DFT results

We ran r2SCAN on an H interstitial in amorphous In-Ga-Sn-Zn-O with atomic ratio In:Ga:Sn:Zn = 2:1:1:2 (averaged over O sites coordinated by 1 In, 1 Ga and 2 Zn) (remark: a learned potential made the glass; not checked against measurements) and found that its relative site energy versus the average O site (q = +1) is 0.08 eV.
We ran r2SCAN on interstitial H in amorphous In2O3 (in cells of 150 atoms) (arithmetic mean over O sites with 4-fold coordination by In) (remark: a learned potential made the glass; not checked against measurements) and found that its relative site energy versus the average O site (q = +1) is 0.10 eV.